{"formula": "a-InGaZnO4 at a low density of 4.75 g/cm³", "case": "Ga atom (bonded to 4 O; 2.46 Å from the defect) at an O vacancy holding two H (charge +2; as one H on metal and a hydroxyl; the missing O was bonded to 2 In and 1 Zn; nearest metals In at 2.0 Å, Zn at 2.5 Å, Zn at 2.8 Å, Zn at 3.7 Å and Ga at 4.0 Å)", "xc": "HSE06 on r2SCAN geometries", "remark": "such values missed their lab check; a learned potential made the glass; includes a lasting rearrangement of the glass", "⁷¹Ga C_Q [MHz]": 22.3}
{"formula": "SiOCH, modeled as methylated amorphous SiO2 with 2.8 Si-CH3 and 1.4 OH per nm²", "case": "benzoic acid adsorbed, slab cell with a surface area of 1.45 nm²", "xc": "transition-state theory on rev-vdW-DF2//r2SCAN+rVV10", "remark": "not checked against measurements; one patch of a glass that a learned potential made; the slab may have a lower form", "Arrhenius E_des for intact molecular desorption at 250 °C [eV]": 0.71, "common logarithm of k_des in s⁻¹ for the molecularly adsorbed species leaving intact at 150 °C": 9.6, "common logarithm of k_des in s⁻¹ for the molecularly adsorbed species leaving intact at 250 °C": 11.2, "common logarithm of k_des in s⁻¹ for the molecularly adsorbed species leaving intact at 350 °C": 12.3, "common logarithm of k_des in s⁻¹ for the molecularly adsorbed species leaving intact at 450 °C": 13.1}